Computed values

At the r2SCAN meta-GGA level, Mg4Zn3O7 [R-3m] (+1.2% (0001) biaxial strain) shows a strain normal to the (0001) plane of -0.644 %.
According to DFT (PBE), ordered GaP0.2As0.8 [R3m] (+1% (0001) biaxial strain) has a strain normal to the (0001) plane of -0.409 %.
At the PBE+D3(BJ) level, InGaSeTe [R3m] (+3% (0001) biaxial strain) shows a strain normal to the (0001) plane of -2.203 %.
At the DFT (PBE) level, hexagonal GdH3O3 (-0.5% (0001) biaxial strain) shows a strain normal to the (0001) plane of 0.351 %.